Simulation summary

vysotskite (palladium sulfide), Bi_Pd (site 3 of 3), 1 in 16 by OFR2 (remark: doubtful: it includes the strain energy of another functional's geometry) → substitution energy 0.76 eV
CrMnIrSi (F4̄3m), Ni_Si, 1 in 8 by PET-OMat-S (machine-learned potential) → substitution energy 1.50 eV
CaMgY₂Au₄ (R3̄m), Cd_Ca, 1 in 4 by N12 → substitution energy 0.23 eV
MgBe₂Te₃ (Cc), Au_Be (site 1 of 2), 1 in 12 by HSE06 → substitution energy 1.59 eV
perovskite lanthanum yttrium oxide, Ta_Y, 1 in 8 by r2SCAN+rVV10 → substitution energy 4.36 eV
AgIn₅Te₈ (P4̄2m), Cl_Te (next to 3 In), 1 in 16 by PBEsol → substitution energy -0.22 eV
m-lanthanum niobate, Ir_Nb, 1 in 4 by HSE06 (remark: doubtful) → substitution energy 9.14 eV
Ba₂RuInO₆ (Fm3̄m), P_O, 1 in 18 by HSE06 (remark: not the ground state) → substitution energy 5.97 eV
YAu4 (C2/m), Ag substituting for Au, 1 in 24 by HSE06 → substitution energy 0.30 eV
ZrSc₃N₄ (Pm3̄m), P_N (next to 6 Sc), 1 in 16 by revTPSS (remark: doubtful: it includes the strain energy of another functional's geometry) → substitution energy 3.00 eV
red lead (Pb₃O₄), Pd_Pb (6-fold site), 1 in 12 by SevenNet-l3i5 (machine-learned potential) → substitution energy 1.73 eV
La₃Pt₈Ni (R3̄m), Y_La (20-fold site), 1 in 12 by SOGGA (remark: doubtful: it includes the strain energy of another functional's geometry) → substitution energy 0.42 eV